Formula & Symmetry & System & Theory & Result \\
\hline
TlMgAlCl6 & P312 & - & vdW-DF2 & bulk modulus 23 GPa \\
NaLuPo2 & R-3m & ε_[11-20] = +2.4%, uniaxial & r²SCAN & lowest optical phonon at the zone centre (negative if imaginary) 67.87 cm⁻¹; mean electronic relative permittivity 7.686; long-wavelength refractive index (mean over directions) 2.772 \\
LuSeCl & F-43m & - & TASK & calculated band gap 3.64 eV \\
PtSeTe & P-3m1 & - & MGGAC & calculated band gap 0.00 eV \\